Simulation summary

ScAg2Al [Fm-3m], (110) surface, 4.6 Å film; GGA-PBEsol; work function 4.0 eV
GeMnSn [P4/nmm], (100) surface, 8.6 Å film; GGA-PBE (remark: not the ground state); work function 4.4 eV
TaC [P63mc], (10-10) surface, 5.9 Å film; GGA-PBEsol; work function 4.9 eV; vs observed: TaC (Fm-3m): work function = 3.7 eV (vacuum work function)
BiMg [P-6m2], (11-20) surface, 9.1 Å film; PBE+D3(BJ); work function 3.6 eV
LaLiO4V [P4/nmm], (100) surface, 3.8 Å film; r2SCAN meta-GGA; work function 2.7 eV
CrSi2 [I4/mmm], (110) surface, 4.3 Å film; r2SCAN meta-GGA (remark: doubtful); work function 4.3 eV; vs observed: CrSi2 (P6222): work function = 3.9 eV (approximate mid-value of reported values)
MoSi6W2 [Immm], (001) surface, 19.4 Å film; r2SCAN meta-GGA; work function 5.0 eV
Sb, (0001) slab, about 7 Å thick; DFT-LDA; work function 4.7 eV
ordered NiGe0.5Si0.5 [Pmn2_1], (100) surface, 8.5 Å film; GGA-PBE; work function 4.7 eV
H4FeO2Cl2 [C2/m], (110) surface, 5.8 Å film; GGA-PBE; work function 4.1 eV
Co2GeZn [Fm-3m], (110) surface, 6.0 Å film; GGA-PBE; work function 4.8 eV
rock salt SeSn [Fm-3m], (110) surface, 10.5 Å film; LAK; work function 3.9 eV; vs observed: SeSn (Pnma): work function = 3.9 eV
Ge2Si2TaW [Amm2], (010) surface, 7.0 Å film; GGA-PBEsol; work function 4.4 eV
CuSnO2 [P4mm], sheet, 2 layers; PBE+D3(BJ) (remark: doubtful: the k-mesh, or the interpolation on it, may be too coarse); work function 5.2 eV
TiTaAl4 [Amm2], (010) surface, 5.8 Å film; GGA-PBE; work function 4.3 eV
ordered PtGe0.5Si0.5, (100) slab, about 7 Å thick (on the ordered crystal's own axes), with Pb for the outermost Ge; GGA-PBEsol; work function 4.4 eV